Calculated properties

When Li4Sc3NpSe8 (R-3m) is calculated with r²SCAN, the electron effective mass is 0.66 m_e.
We ran r²SCAN+U on Mn3SiO4F2 (Pnma, orthorhombic) and found that its electron effective mass is 0.45 m_e.
We ran r²SCAN+rVV10 on TlIrH2Cl8 (P-1, triclinic) and found that its electron effective mass is 3.00 m_e.
When Sr3Si8P14 (P21/c, monoclinic) is calculated with r²SCAN, the electron effective mass is 0.98 m_e.